DFT results

## bare Ru(0001) surface, reaction Ru(C6H6)(chd) → C12H13Ru* + H* (by C-H scission; Ru(C6H6)(chd) = (benzene)(1,3-cyclohexadiene)ruthenium) at a full inhibitor layer of aniline (bound by aniline → C6H6N* + ½ H2; 1.9 per nm²), less one molecule per cell,, 1.57 nm² periodic slab model
r²SCAN+rVV10 results
remark: an unconfirmed saddle
reacting C-H distance at the transition state: 1.43 Å
reacting H-Ru distance at the transition state: 1.73 Å
reacting C-Ru distance at the transition state: 2.15 Å

## bare W(110) surface, reaction HfCp(NMe2)3 → C11H22HfN3* + H* (by C-H scission; HfCp(NMe2)3 = (cyclopentadienyl)tris(dimethylamido)hafnium) at a full inhibitor layer of (dimethylamino)trimethylsilane (bound by SiMe3(NMe2) → SiC5H14N* + ½ H2; 2.0 per nm²), 1.48 nm² periodic slab model
r²SCAN+rVV10 results
remark: the inhibitors move aside, over an unknown barrier
reacting C-H distance at the transition state: 1.45 Å
reacting H-W distance at the transition state: 1.83 Å
reacting C-W distance at the transition state: 2.21 Å